DFT results

According to HISS, N on O's site in amorphous InGaZnO4 (mean over sites) (remark: a learned potential made the glass; not checked against measurements, and a related check on crystals missed) has a transition level below conduction band (+1/-1) of 1.34 eV and a transition level above valence band (+1/-1) of 2.05 eV.